{"compound": "sodium thallium iridium chloride Na₂TlIrCl₈", "space_group": "#10", "method": "r2SCAN+rVV10", "field gradient Vzz (Na) [×10²¹ V/m²]": 0.97, "field gradient's asymmetry (Na)": 0.60, "quadrupole coupling size (Na) [MHz]": 2.45, "highest NQR line (Na) [MHz]": 1.30, "field gradient Vzz (Tl) [×10²¹ V/m²]": 28.2, "field gradient's asymmetry (Tl)": 0.85}
{"compound": "C10H12Cu2N10O2", "space_group": "P21/c", "method": "r2SCAN+rVV10", "field gradient Vzz (Cu) [×10²¹ V/m²]": -10.7, "field gradient's asymmetry (Cu)": 0.49, "quadrupole coupling size (Cu) [MHz]": 56.9, "highest NQR line (Cu) [MHz]": 29.6, "field gradient Vzz (O) [×10²¹ V/m²]": 10.8, "field gradient's asymmetry (O)": 0.47}
{"compound": "Ba2Mg5Zn3", "space_group": "Ibam", "method": "r2SCAN", "field gradient Vzz (Ba) [×10²¹ V/m²]": 3.01, "field gradient's asymmetry (Ba)": 0.20, "quadrupole coupling size (Ba) [MHz]": 17.2, "highest NQR line (Ba) [MHz]": 8.65}
{"compound": "PbB₂Cl₈", "space_group": "#15", "method": "r2SCAN+rVV10", "field gradient Vzz (Pb) [×10²¹ V/m²]": 7.29, "field gradient's asymmetry (Pb)": 0.64, "field gradient Vzz (B) [×10²¹ V/m²]": -0.71, "field gradient's asymmetry (B)": 0.56, "quadrupole coupling size (B) [MHz]": 0.695, "highest NQR line (B) [MHz]": 0.366}
{"compound": "CsGdMnO3", "space_group": "Cmcm", "method": "r2SCAN+U", "field gradient Vzz (Cs) [×10²¹ V/m²]": 12.3, "field gradient's asymmetry (Cs)": 0.33, "quadrupole coupling size (Cs) [MHz]": 1.02, "highest NQR line (Cs) [MHz]": 0.216, "field gradient Vzz (Gd) [×10²¹ V/m²]": 19.7, "field gradient's asymmetry (Gd)": 0.54}
{"compound": "Sr₃MnSi₂O₈", "space_group": "#164", "method": "r2SCAN+U", "field gradient Vzz (Mn) [×10²¹ V/m²]": -1.87, "field gradient's asymmetry (Mn)": 0.00, "quadrupole coupling size (Mn) [MHz]": 14.9, "highest NQR line (Mn) [MHz]": 4.48, "field gradient Vzz (Si) [×10²¹ V/m²]": -2.84, "field gradient's asymmetry (Si)": 0.00}
{"compound": "La-Rh-Sn compound La₃RhSn₃", "space_group": "#12", "method": "r2SCAN", "field gradient Vzz (Rh) [×10²¹ V/m²]": 6.71, "field gradient's asymmetry (Rh)": 0.05}
{"compound": "Ba₄AuI₂Br", "space_group": "#10", "method": "r2SCAN+rVV10", "field gradient Vzz (Br) [×10²¹ V/m²]": -3.04, "field gradient's asymmetry (Br)": 0.19, "quadrupole coupling size (Br) [MHz]": 22.7, "highest NQR line (Br) [MHz]": 11.4}
{"compound": "β-aluminium hydride", "method": "r2SCAN", "field gradient Vzz (Al) [×10²¹ V/m²]": 0.065, "field gradient's asymmetry (Al)": 0.00, "quadrupole coupling size (Al) [MHz]": 0.231, "highest NQR line (Al) [MHz]": 0.069, "field gradient Vzz (H) [×10²¹ V/m²]": 1.28, "field gradient's asymmetry (H)": 0.19}
{"compound": "strontium yttrium copper oxide Sr₂YCu₃O₆", "space_group": "#123", "method": "r2SCAN+U", "field gradient Vzz (Sr) [×10²¹ V/m²]": 6.58, "field gradient's asymmetry (Sr)": 0.00, "quadrupole coupling size (Sr) [MHz]": 48.6, "highest NQR line (Sr) [MHz]": 8.09, "field gradient Vzz (Y) [×10²¹ V/m²]": -2.87, "field gradient's asymmetry (Y)": 0.00}
{"compound": "SrTeS2", "space_group": "C2/c", "method": "r2SCAN+rVV10", "field gradient Vzz (S) [×10²¹ V/m²]": 21.6, "field gradient's asymmetry (S)": 0.18, "quadrupole coupling size (S) [MHz]": 36.2, "highest NQR line (S) [MHz]": 18.2}
{"compound": "calcium rhodium platinum antimonide Ca₂Rh₃PtSb₄", "space_group": "#115", "method": "r2SCAN", "field gradient Vzz (Ca) [×10²¹ V/m²]": 0.37, "field gradient's asymmetry (Ca)": 0.22, "quadrupole coupling size (Ca) [MHz]": 0.360, "highest NQR line (Ca) [MHz]": 0.077}
{"compound": "FeAt₂", "space_group": "#72", "method": "r2SCAN+rVV10", "field gradient Vzz (Fe) [×10²¹ V/m²]": -4.04, "field gradient's asymmetry (Fe)": 0.02, "field gradient Vzz (At) [×10²¹ V/m²]": -57.0, "field gradient's asymmetry (At)": 0.88}
{"compound": "Cr-Ru-Ir compound Cr₄RuIr", "space_group": "#216", "method": "r2SCAN", "field gradient Vzz (Cr) [×10²¹ V/m²]": -4.94, "field gradient's asymmetry (Cr)": 0.00, "quadrupole coupling size (Cr) [MHz]": 17.9, "highest NQR line (Cr) [MHz]": 8.96, "field gradient Vzz (Ru) [×10²¹ V/m²]": 0.00, "field gradient Vzz (Ir) [×10²¹ V/m²]": 0.00}
{"compound": "C₁₀H₈Cl₂Fe", "space_group": "#15", "method": "r2SCAN+rVV10", "field gradient Vzz (Fe) [×10²¹ V/m²]": 12.0, "field gradient's asymmetry (Fe)": 0.03, "field gradient Vzz (Cl) [×10²¹ V/m²]": 35.4, "field gradient's asymmetry (Cl)": 0.04, "quadrupole coupling size (Cl) [MHz]": 69.9, "highest NQR line (Cl) [MHz]": 34.9}
{"compound": "TaSBr", "space_group": "#216", "method": "r2SCAN", "field gradient Vzz (Ta) [×10²¹ V/m²]": 12.4, "field gradient's asymmetry (Ta)": 0.00, "quadrupole coupling size (Ta) [MHz]": 947, "highest NQR line (Ta) [MHz]": 203, "field gradient Vzz (S) [×10²¹ V/m²]": -1.14, "field gradient's asymmetry (S)": 0.02}
{"compound": "Sc-Co-Zn compound Sc₄Co₃Zn", "space_group": "#123", "method": "r2SCAN", "field gradient Vzz (Sc) [×10²¹ V/m²]": 0.36, "field gradient's asymmetry (Sc)": 0.67, "quadrupole coupling size (Sc) [MHz]": 1.92, "highest NQR line (Sc) [MHz]": 0.392, "field gradient Vzz (Zn) [×10²¹ V/m²]": -0.05, "field gradient's asymmetry (Zn)": 0.00}
{"compound": "lithium niobium vanadium oxide Li₃Nb₄VO₁₂", "space_group": "#1", "method": "r2SCAN+U", "field gradient Vzz (V) [×10²¹ V/m²]": 1.15, "field gradient's asymmetry (V)": 0.31, "quadrupole coupling size (V) [MHz]": 1.45, "highest NQR line (V) [MHz]": 0.307}
{"compound": "Hf-Co-Pd compound HfCo₂Pd", "space_group": "#123", "method": "r2SCAN", "field gradient Vzz (Hf) [×10²¹ V/m²]": 0.34, "field gradient's asymmetry (Hf)": 0.00, "quadrupole coupling size (Hf) [MHz]": 28.0, "highest NQR line (Hf) [MHz]": 6.00, "field gradient Vzz (Co) [×10²¹ V/m²]": 4.43, "field gradient's asymmetry (Co)": 0.13}
{"compound": "C₁₂H₉FOS₂", "space_group": "#4", "method": "r2SCAN+rVV10", "field gradient Vzz (O) [×10²¹ V/m²]": -16.5, "field gradient's asymmetry (O)": 0.05, "quadrupole coupling size (O) [MHz]": 10.2, "highest NQR line (O) [MHz]": 3.07, "field gradient Vzz (F) [×10²¹ V/m²]": 27.0, "field gradient's asymmetry (F)": 0.21}
{"compound": "magnesium iridium silicide MgIr₄Si₆", "space_group": "#121", "method": "r2SCAN", "field gradient Vzz (Mg) [×10²¹ V/m²]": 2.33, "field gradient's asymmetry (Mg)": 0.00, "quadrupole coupling size (Mg) [MHz]": 11.2, "highest NQR line (Mg) [MHz]": 3.36}
{"compound": "Hf-Zn-Ga compound Hf₂Zn₃Ga", "space_group": "#25", "method": "r2SCAN", "field gradient Vzz (Ga) [×10²¹ V/m²]": 6.15, "field gradient's asymmetry (Ga)": 0.10, "quadrupole coupling size (Ga) [MHz]": 25.4, "highest NQR line (Ga) [MHz]": 12.7}
{"compound": "Cr-Ni-Pt compound Cr₂Ni₃Pt₃", "space_group": "#47", "method": "r2SCAN", "field gradient Vzz (Cr) [×10²¹ V/m²]": 0.66, "field gradient's asymmetry (Cr)": 0.79, "quadrupole coupling size (Cr) [MHz]": 2.40, "highest NQR line (Cr) [MHz]": 1.32}
{"compound": "TaNbNi", "space_group": "Fddd", "method": "r2SCAN", "field gradient Vzz (Ta) [×10²¹ V/m²]": -16.0, "field gradient's asymmetry (Ta)": 0.37, "quadrupole coupling size (Ta) [MHz]": 1229, "highest NQR line (Ta) [MHz]": 260, "field gradient Vzz (Nb) [×10²¹ V/m²]": -4.99, "field gradient's asymmetry (Nb)": 0.75}
{"compound": "rubidium sodium lithium iodide Rb₃Na₂LiI₆", "space_group": "#12", "method": "r2SCAN+rVV10", "field gradient Vzz (Na) [×10²¹ V/m²]": 0.181, "field gradient's asymmetry (Na)": 0.26, "quadrupole coupling size (Na) [MHz]": 0.455, "highest NQR line (Na) [MHz]": 0.230, "field gradient Vzz (Li) [×10²¹ V/m²]": 0.019, "field gradient's asymmetry (Li)": 0.20}
{"compound": "sodium thallium indium bromide NaTlIn₂Br₄", "space_group": "#10", "method": "r2SCAN+rVV10", "field gradient Vzz (Na) [×10²¹ V/m²]": 0.101, "field gradient's asymmetry (Na)": 0.19, "quadrupole coupling size (Na) [MHz]": 0.253, "highest NQR line (Na) [MHz]": 0.127, "field gradient Vzz (Tl) [×10²¹ V/m²]": -3.32, "field gradient's asymmetry (Tl)": 0.41}
{"compound": "V-Rh-Ga compound V₁₂RhGa₃", "space_group": "#47", "method": "r2SCAN", "field gradient Vzz (Rh) [×10²¹ V/m²]": 0.64, "field gradient's asymmetry (Rh)": 0.30}
{"compound": "V-Mo-Ru compound V₃Mo₃Ru", "space_group": "#11", "method": "r2SCAN", "field gradient Vzz (Ru) [×10²¹ V/m²]": -0.88, "field gradient's asymmetry (Ru)": 0.17, "quadrupole coupling size (Ru) [MHz]": 9.76, "highest NQR line (Ru) [MHz]": 2.91}
{"compound": "strontium beryllium nitride SrBe₂N₂", "space_group": "#140", "method": "r2SCAN", "field gradient Vzz (Sr) [×10²¹ V/m²]": -5.03, "field gradient's asymmetry (Sr)": 0.00, "quadrupole coupling size (Sr) [MHz]": 37.1, "highest NQR line (Sr) [MHz]": 6.19, "field gradient Vzz (Be) [×10²¹ V/m²]": 1.24, "field gradient's asymmetry (Be)": 0.12}
{"compound": "sodium lithium protactinium sulfide NaLi₂PaS₄", "space_group": "#10", "method": "r2SCAN", "field gradient Vzz (Na) [×10²¹ V/m²]": -0.31, "field gradient's asymmetry (Na)": 0.68, "quadrupole coupling size (Na) [MHz]": 0.789, "highest NQR line (Na) [MHz]": 0.423, "field gradient Vzz (Pa) [×10²¹ V/m²]": -23.0, "field gradient's asymmetry (Pa)": 0.95}
{"compound": "Sc-Ag-Ga compound Sc₆AgGa₃", "space_group": "#11", "method": "r2SCAN", "field gradient Vzz (Ag) [×10²¹ V/m²]": -3.91, "field gradient's asymmetry (Ag)": 0.87}
{"compound": "ZnFeGeO₄", "space_group": "#91", "method": "r2SCAN+U", "field gradient Vzz (Ge) [×10²¹ V/m²]": 0.88, "field gradient's asymmetry (Ge)": 0.34, "quadrupole coupling size (Ge) [MHz]": 4.19, "highest NQR line (Ge) [MHz]": 0.691}